Computed values

* SrLa2S2F4 (space group I4/mmm), Ba substituting for La, 1 in 10: MACE-MPA-0 (machine-learned potential) substitution energy 1.2 eV
* Ga₂NiRh₄Mn (space group P4/mmm, no. 123), Zn_Ni, 1 in 4: r²SCAN+rVV10 substitution energy -0.9 eV
* Pd₅LaCaP₂ (space group P4/mmm, no. 123), Sr_La, 1 in 4: PET-MAD-S 1.6 (machine-learned potential) substitution energy 0.7 eV
* Cr₂La₂C₃ (space group C2/m, no. 12), Fe_Cr, 1 in 8: r²SCAN+rVV10 substitution energy 0.5 eV
* BiPt₆Mg (space group P4/mmm, no. 123), Co_Pt (next to 4 Mg and 8 Pt), 1 in 24: MACE-MPA-0 (machine-learned potential) substitution energy 0.7 eV
* GaIn₂ScN₄ (space group Cm, no. 8), Mg_Sc, 1 in 4: r²SCAN+D3(BJ) substitution energy 3.3 eV
* InIr₄Sr₂Sb₃ (space group C222, no. 21), Ga_Sb (4-fold site), 1 in 9: PET-MAD-S 1.6 (machine-learned potential) substitution energy 0.2 eV
* RhZr₄Ge (space group I422, no. 97), Sn_Ge, 1 in 4: HSE06 substitution energy 1.1 eV
* 2H delafossite copper aluminum dioxide, Te_Al, 1 in 8: HSE06 (remark: doubtful: it includes the strain energy of another functional's geometry) substitution energy 11.5 eV
* Cs₂GeF₂Cl₄ (space group I4/mmm, no. 139), Ga_Ge, 1 in 4: WC (remark: doubtful: it includes the strain energy of another functional's geometry) substitution energy 1.1 eV
* tetradymite-type Sb₂SeTe₂, Ca_Sb, 1 in 14: r²SCAN+D3(BJ) (remark: doubtful) substitution energy -3.3 eV
* CsCl-type RuSi (space group Pm-3m), Zn substituting for Ru, 1 in 16: r2SCAN substitution energy 3.5 eV
* Hf2Ta3Nb3C8 (space group C2/m), Ti substituting for Hf, 1 in 4: r²SCAN+rVV10 (remark: doubtful: it includes the strain energy of another functional's geometry) substitution energy 0.1 eV
* Rh3Sn4 (space group R-3m), Co substituting for Rh (next to 2 Rh and 6 Sn), 1 in 12: OFR2 (remark: doubtful: it includes the strain energy of another functional's geometry) substitution energy 1.0 eV
* SnGeSi₄ (space group Pm, no. 6), P_Si (site 4 of 8), 1 in 16: mBEEF (remark: doubtful: it includes the strain energy of another functional's geometry) substitution energy 0.6 eV
* SrRhCoSi2 (space group I-4m2), Ge substituting for Si, 1 in 10: HSE06 substitution energy 0.3 eV